Calculated properties

| Formula | Space group | Case | Theory | Result |
|---|---|---|---|---|
| Cs2NiBi2 | Cmcm | - | DFT (PBE) | lattice parameter along the a axis 8.018 Å; cell length b 14.99 Å; unit-cell parameter c 6.820 Å |
| ordered MgSn₀.₅Ge₀.₅O₃ | R3, No. 146 | +1.6% uniaxial strain along [1-100] | rigid-ion Morse (force field) | strain energy 2.130 meV/atom; uniaxial stress (+ tensile, − compressive) 3.942 GPa |
| Cd₆SSeTe₄ | P3, No. 143 | -1.2% uniaxial strain along [1-100] | PBE0@PBE | calculated lowest direct bandgap 1.774 eV |
| GeSi2O6 | C2 | +0.8% biaxial strain in the (100) plane | DFT (PBE) | me* 0.66 m_0 |